{"compound": "vacuum-separated ZrO₂ (111) slab containing 5 cation planes and constructed from the non-centrosymmetric orthorhombic structure (space group Pca2_1)", "system": "polar along c, peroxide formed by adding 4 O to each face of the 46 Å² cell", "method": "r2SCAN+rVV10", "remark": "not checked against measurements", "mean bond length of peroxide O bound to 1 cation (at the polarization's positive face) [Å]": 2.03, "mean Bader charge of peroxide O bound to 1 cation (at the polarization's positive face) [e]": -0.53}